Computed values

harmonic transition-state theory on RPBE//rev-vdW-DF2 predicts that the reaction SiH2I2* → SiHI2* + H* on Ni/Si-terminated NiSi(111) precovered with 1.9 (EtCp) per nm² (1.54 nm² cell) (remark: the saddle has no imaginary mode on a rigid slab; the reactant is unbound in this method, so this means little) has a log10 of the rate constant of the forward reaction in s⁻¹ at 200 °C of 12.7, a log10 of the rate constant of the forward reaction in s⁻¹ at 300 °C of 12.6 and a log10 of the rate constant of the forward reaction in s⁻¹ at 400 °C of 12.5.
PBEsol ΔSCF on r2SCAN+rVV10 geometries predicts that a Ti atom (in I3Ti; bonded to 3 I, and to 3 N of the surface) of the adsorbed product of the step N-H* + TiI4 → N-TiI3* + HI on NH/TiN(111) (1 ML, bulk-continuation N sites) (adsorbed at a surface density of 1.08 × 10¹⁴ per cm²) (remark: not checked against measurements; an idealized termination; the product may have lower forms; less sure for a transition metal in a compound) has a core-level Ti 2p3/2 binding-energy shift (relative to Ti bonded to 4 I in gaseous titanium tetraiodide, after adding the adsorbate-free surface's work function) of -4.97 eV.
r2SCAN meta-GGA gives cleavage through a sheet of Al on Si sites in the (111) plane of CoSi2 (space group Fm-3m) (fluorite-type structure, 2.05 Al per nm² or 1 per 4 primitive cells of the plane, neutral cell, cut between atomic planes 1.53 Å apart, with Si outermost on both sides) (remark: not checked against measurements) an E_seg per Al atom (bulk → relaxed cleavage surface, negative values weaken cohesion) of 0.13 eV, a relative change in relaxed work of separation with respect to the pure crystal of 1.3 % and a relaxed work of separation W_sep (both surfaces combined) of 3.40 J/m^2.
transition-state theory with Eckart tunneling on ωB97M-V//ωB97X-D3(BJ) predicts that the gas-phase protolysis Sc(Me-amd)Cp2 + HCl → ScCp2Cl + HMe-amd (HMe-amd: N,N'-dimethylacetamidine, Me-amd: N,N'-dimethylacetamidinate) (remark: this method missed its lab check on rates; overstated, as the saddle lies below the reactants) has a high-pressure-limit log₁₀(reaction efficiency per collision) at 100 °C of -4.3, a high-pressure-limit log₁₀(reaction efficiency per collision) at 200 °C of -4.6, a high-pressure-limit log₁₀(reaction efficiency per collision) at 300 °C of -4.8 and a high-pressure-limit log₁₀(reaction efficiency per collision) at 400 °C of -4.9.
r2SCAN+rVV10 gives an O atom (in a molecule with no bond to the surface; bonded to C and Si; one of 4 alike) of intact adsorbed Si(OEt)4 on β-Si3N4(0001) termination carrying 6.0 NH2 + 6.0 NH per nm² (adsorbed at a surface density of 0.67 × 10¹⁴ per cm²) a r(O-C) of 1.43 Å, a r(O-Si) of 1.63 Å and a z − z(top heavy atom of the adsorbate-free surface) of 5.0 Å.
r2SCAN+rVV10 predicts that a thin-film GaN(0001) capacitor (wurtzite phase, MoO2-terminated SrMoO3(001) electrodes, short-circuited) (8 cation planes thick, cubic perovskite SrMoO3 strained to fit the film, abrupt single-domain model, planes counted from the interface that the polarization points away from) (remark: not checked against measurements) has an avg. cation Bader charge, cation plane no. 1 of 1.60 e, an avg. cation Bader charge, cation plane no. 2 of 1.62 e, an avg. cation Bader charge, cation plane no. 3 of 1.62 e, an avg. cation Bader charge, cation plane no. 4 of 1.62 e, an avg. cation Bader charge, cation plane no. 5 of 1.62 e and an avg. cation Bader charge, cation plane no. 6 of 1.62 e.
HSE06-D3(BJ)//r2SCAN+rVV10 predicts that the reaction O-Sb(NMe2)2* + H2O → O-Sb(NMe2)(OH)* + HNMe2 (co-reactant's ligand exchange; following O-H* + Sb(NMe2)3 → O-Sb(NMe2)2* + HNMe2; the grafted Sb is bonded to one O of the surface) on hydroxylated (101) surface of α-cristobalite SiO2, 4.9 OH nm⁻², all single silanols (periodic surface cell, 1.63 nm²) (remark: not checked against measurements) has an adsorption energy prior to reaction, negative for binding of -0.67 eV.
r2SCAN+rVV10 predicts that a surface Al atom (bonded to H and 3 N; 1.9 Å below the adsorbate-free surface's top heavy atom) beside intact adsorbed SiH4 on AlN(0001) slab with three F adatoms per four first-layer Al atoms (adsorbed at a surface density of 1.00 × 10¹⁴ per cm²) (remark: the slab has an unscreened polarization field; a bond of the surface opens) has a r(Al-H) of 1.75 Å, a min. Al-N bond distance of 1.85 Å and a longest Al–N bond length of 1.88 Å.
DFT-LDA predicts that planar-constrained hexagonal h-ZnO doped with Al on 12.5% of cation sites and charge-balanced by 6.25% cation vacancies (unstressed, disorder represented by a single Zn39Al6O48 quasirandom cell) (remark: not checked against measurements) has a relative energy with respect to the wurtzite phase of 61.9 meV per formula unit.
LC-ωPBE-D3(BJ)/SMD//B3LYP-D4 gives OH⁻-induced splitting of TaO(OH)2-OTaO(OH)2 (Ta2O5 model cluster) at its Ta–O bond under aqueous conditions (no additional explicit H2O molecules, 1 mol/L etchant, hydrolytic route) (remark: this method missed its lab check; includes the metal's uptake of water; the metal may hold too few waters; with so few waters the separated reactants lie too high, so the etchant seems too reactive; forms with a further bridge, which can be much lower, were left out) a Gibbs free energy of the reactant complex relative to the separated reactants at 25 °C of -122.0 kJ/mol and a Gibbs free energy of the product complex relative to the separated reactants at 25 °C of -53.3 kJ/mol.
r2SCAN meta-GGA gives an O atom (neighbours Ga at 1.81 Å (which has 4 O), In at 2.18 Å (6 O), In at 2.32 Å (5 O); 3.13 Å from the defect) at an O vacancy holding one H (charge -1; as H on metal; the missing O was bonded to 1 In and 2 Ga; nearest metals Ga at 1.7 Å, In at 1.9 Å, Ga at 2.1 Å, Ga at 3.1 Å and Ga at 3.6 Å) in amorphous In-Ga oxide (In:Ga = 1:5) (remark: not checked against measurements; a learned potential made the glass; metals trap two of the electrons, and in HSE06 such forms are almost never as stable as charge +1; without the cell's charged background, about 0.2 eV higher per unit of positive charge; with the core hole its sign may differ) an initial-state contribution to the O 1s binding energy shift from the average over O atoms in the defect-free film of -0.64 eV and an O 1s binding energy shift in the initial-state approximation, relative to the same atom without the defect of -1.12 eV.
HSE06 hybrid DFT gives an aluminum substitutional on tin next to an antimony substitutional on tin (Al_Sn–Sb_Sn) in rutile stannic oxide (charge +1, spin 1/2, about C1 symmetry, nucleus: Sn with 6 O at 2.03 to 2.22 Å, 2.22 Å from the atom with the most spin, the lower in isotropic coupling's size of 2 such) (remark: the isotropic part lacks core polarization) a principal ¹¹⁹Sn hyperfine coupling constant of smallest magnitude of 99.5 MHz, an intermediate-magnitude principal value of the ¹¹⁹Sn hyperfine tensor of 104 MHz and a tin-119 hyperfine tensor eigenvalue with the largest absolute value of 121 MHz.
harmonic transition-state theory on RPBE//rev-vdW-DF2 predicts that the reaction Me-amd* → CH3NC(CH3)NCH2* + H* on Al/Cu-terminated η2-CuAl(001) (axes b < c < a) (Me-amd: N,N'-dimethylacetamidinate) has a log10 of the rate constant of the forward reaction in s⁻¹ at 200 °C of -5.3, a log10 of the rate constant of the forward reaction in s⁻¹ at 300 °C of -2.2, a log10 of the rate constant of the forward reaction in s⁻¹ at 400 °C of 0.0 and a log10 of the reverse rate constant in s⁻¹ at 300 °C, per site at unit coverages of -0.2.
HSE06 on r2SCAN geometries predicts that an O atom (bonded to 3 In and 1 Zn at 2.04 to 2.20 Å) in amorphous In-Zn-O with In:Zn = 5:1 (undefected host, quenched structure no. 5) (remark: such values missed their lab check; a learned potential made the glass) has a ¹⁷O quadrupolar coupling constant C_Q of 1.80 MHz.
PW6B95-D3(BJ)//ωB97X-D3(BJ) gives the entrance-channel complex of the gas-phase HfCl4 + CH3CH2OH → Hf(CH3CH2O)Cl3 + HCl protolysis (singlet state) (remark: not checked against measurements) a ΔH(298 K) relative to separated reactants of -81.9 kJ/mol.
DD-PBE0 on HSE06 geometries predicts that a ruthenium interstitial (Ru_i) in wurtzite gallium(III) nitride (charge +1, spin 1/2, about Cs symmetry, nucleus: Ga with 4 N at 1.93 to 1.95 Å, 3.93 Å from the atom with the most spin) (remark: this charge is never the stable one; the isotropic part lacks core polarization) has an isotropic hyperfine parameter a(⁶⁹Ga) of 43.0 MHz and a ⁶⁹Ga anisotropic hyperfine parameter b (A∥ = a + 2b) of 4.38 MHz.
LC-ωPBE-D3(BJ)/SMD//B3LYP-D4 with no outer waters and a literature proton hydration energy predicts that the acid ionization of [Ti(NH3)(H2O)5]³⁺ in water to H⁺ and the conjugate base [Ti(NH3)(OH)(H2O)4]²⁺ (remark: the same calculation in ωB97M-V/SMD missed its lab check; the method's mean absolute error on like measurements is 4.1 log units) has a pK_a at 25 °C of -4.4.
r2SCAN+rVV10 predicts that Y-substituted wurtzite AlN (25% of all cation sites) with neighboring c-plane cation layers filled one by one (homogeneous ferroelectric switching via the layered hexagonal (h-BN-like) state, Al36Y12N48 supercell, zero external stress) has a spontaneous polarization P_s (half the switched charge along c) of 120.8 μC/cm2, a mean displacement of the anion sublattice relative to the cation sublattice of 1.297 Å and a path-averaged dynamical charge of the anion of -2.81 e.
B3LYP-D4/C-PCM predicts that the first transition state in the aqueous cleavage of the Ti-O bond of Ti(OH)3-OTi(OH)3 (a cluster model of TiO2) by H3PO4 (2 further explicit waters, etchant at 1 mol/L, a path on which the metal first binds the new group; at this point: Ti-O forms) has a Ti-O bond distance (bond to the leaving group) of 1.799 Å, an imaginary frequency magnitude of 77 cm-1, an interatomic distance r(Ti-O) for the developing bond of 2.909 Å and an entering group–reaction centre–leaving group angle of 78 degrees.
r2SCAN meta-GGA gives an ordered substitutional alloy with C occupying 1/8 of the P sites in indium(III) phosphide (space group F-43m) (F-43m In8P7C cell, zero net charge, (111)[11-2] shear deformation with all other strains free to relax) a normal strain ε_n across the shear plane at γ = 1.4% of 0.0 %, a normal strain ε_n across the shear plane at γ = 3.5% of 0.0 %, a normal strain ε_n across the shear plane at γ = 7% of -0.1 %, a normal strain ε_n across the shear plane at γ = 10.5% of -0.2 %, a normal strain ε_n across the shear plane at γ = 14% of -0.3 % and a normal strain ε_n across the shear plane at γ = 17.5% of -0.5 %.
transition-state theory with Eckart tunneling on r2SCAN-D4//ωB97X-D3(BJ) predicts that the gas-phase reaction Hf(CH3)2Cp2 + cyclo[OSiH2OSiH2OSiH2OSiH2] → Hf(OSiH2OSiH2OSiH2OSiH2(cyclo[CHCHCHCHCH]))(CH3)2Cp (second reactant: a molecular model of a siloxane ring of four Si; surface modeled: silica) (remark: not checked against measurements; another of the model's groups binds in the highest saddle, which may lie too low) has a decadic logarithm of the reaction rate constant in cm³ per molecule per second at 100 °C in the high-pressure limit of -38.5, a decadic logarithm of the reaction rate constant in cm³ per molecule per second at 200 °C in the high-pressure limit of -33.9, a decadic logarithm of the reaction rate constant in cm³ per molecule per second at 300 °C in the high-pressure limit of -30.9 and a decadic logarithm of the reaction rate constant in cm³ per molecule per second at 400 °C in the high-pressure limit of -28.8.
r2SCAN meta-GGA predicts that the (001) surface of NbP (space group I41md) (NbAs-type structure, 17.2 Å slab, relaxed in the 1×1 cell, cut between atomic planes 1.91 Å apart, with Nb outermost on one side and P on the other) (remark: r2SCAN probably overstates the clean faces' magnetism; the clean faces are a reconstruction, which may need heat to form) has a workfunction (on the side cut with Nb outermost) of 4.5 eV and a workfunction (on the side cut with P outermost) of 5.5 eV.
HSE06 hybrid DFT gives interstitial hydrogen in amorphous indium gallium magnesium oxide (In:Ga:Mg = 1:1:1) (Fermi level at the conduction band edge, relative to ½H2) (remark: a learned potential made the glass; not checked against measurements) a standard deviation of the defect formation energy across sites (q = +1) of 0.27 eV and a standard deviation of E_form across sites for q = -1 (only the hydride included at q = -1) of 0.26 eV.
r2SCAN meta-GGA predicts that Zr migration by the interstitial mechanism in 3C-SiC (space group F-43m) (path: the lowest for long-range travel, charge +2) (remark: a change of spin could lower the barrier; a doubtful electronic state; not checked against measurements) has a migration energy of 1.69 eV.
HSE06 on r2SCAN+rVV10 geometries gives strontium-doped monoclinic Hf0.5Zr0.5O2, S.G. P21/c, 3.12% cation-site doping, O-site vacancies 1.56% compensating and 1.56% uncompensated (unstressed, disorder represented by a single Zr16Hf15SrO62 quasirandom cell) (remark: not checked against measurements) a relative energy (polar Pca2_1 phase = 0) of -46.9 meV per formula unit.
LAK on r2SCAN geometries predicts that an O atom (neighbours Ga at 1.83 Å (which has 4 O), Ga at 1.85 Å (4 O), Zn at 2.14 Å (4 O); 3.19 Å from the defect) at an O vacancy (charge 0; the missing O was bonded to 1 In and 2 Zn; nearest metals Zn at 1.9 Å, Zn at 2.0 Å, Ga at 2.7 Å, In at 2.7 Å and Zn at 3.5 Å) in amorphous 1:1:2 indium-gallium-zinc oxide (remark: such values missed their lab check; a learned potential made the glass) has a ¹⁷O quadrupolar coupling constant C_Q of 5.10 MHz and an EFG asymmetry parameter η of 0.44.
r2SCAN molecular dynamics predicts that the recoil ejection of MoN from the surface of initially clean Mo(110) with 7.2 N atoms added per nm² (MoN incl. shared ligands, outward surface-normal recoil of 16.71 eV (one trajectory), 10 Mo-Mo, 1 Mo-N, 2 N-Mo surface bonds, Mo 1.01 Å below the top atom, 0.84 nm² cell, 0 K) has a ΔE_pot(t = 92.17 fs) of 9.48 eV, a ΔE_pot(t = 111.72 fs) of 10.81 eV, a ΔE_pot(t = 132.5 fs) of 10.78 eV and a ΔE_pot(t = 151.83 fs) of 12.13 eV.
harmonic transition-state theory on RPBE//rev-vdW-DF2 gives the dissociation of WOF4* into WOF3* and F* on the Si-terminated (112) surface of tetragonal WSi2 precovered with 14.5 Si/nm² (cell cross-section 1.24 nm^2) (remark: the search may have missed a lower arrangement of the layer; may be too fast, as any rise to the separated fragments isn't counted) a log10 of the reaction probability per gas-surface collision at 300 °C of -8.3.
HSE06 hybrid DFT gives an aluminum substitutional on zirconium next to a gallium substitutional on zirconium (Al_Zr–Ga_Zr) in monoclinic zirconium oxide (space group P21/c) (charge -1, spin 1/2, about C1 symmetry, nucleus: O with 1 Al at 1.95 Å and 2 Zr at 2.04 to 2.05 Å, 2.38 Å from the atom with the most spin) (remark: this charge is never the stable one) a principal component of A(¹⁷O) with the smallest absolute value of -6.98 MHz, a principal component of A(¹⁷O) with the second-largest magnitude of -7.31 MHz, a largest-magnitude principal value of the ¹⁷O hyperfine tensor of -63.3 MHz and a core contribution to the ¹⁷O Fermi contact term of 15.6 MHz.
r2SCAN on HSE06 geometries predicts that a nickel substitutional on hafnium (Ni_Hf) in hafnium orthosilicate (space group I41/amd) (charge -1, spin 3/2, about Cs symmetry, nucleus: Ni with 6 O at 1.99 to 2.13 Å, part of the defect and with the most spin) (remark: transition-metal guests' couplings missed their lab check; the orbital term is left out, and may be large) has an axial nickel-61 hyperfine coupling constant b (convention A∥ = a + 2b) of 13.4 MHz.
transition-state theory on r2SCAN+rVV10 predicts that a single Mg adatom on bare NiAl(110) (remark: this method missed its lab check on barriers) has a hopping rate per path in the easiest direction at 25 °C of 7.7e+07 s⁻¹, a hopping rate per path in the easiest direction at 100 °C of 8.4e+08 s⁻¹, a hopping rate per path in the easiest direction at 250 °C of 1.3e+10 s⁻¹ and a hopping rate per path in the easiest direction at 400 °C of 5.8e+10 s⁻¹.
DD-r2SCAN predicts that a phosphorus substitutional on oxygen (P_O) in monoclinic gallia (on O bonded to 3 Ga at 1.91 Å on average, magnetization 1 μB per cell at charge 0 and 0 μB per cell at charge -1) (remark: one charge is never the lowest (negative U); the host also self-traps holes; such barriers missed their lab check, and real ones can be far lower) has a nonradiative hole capture barrier in the Marcus approximation, charge state -1 before capture of 1.20 eV.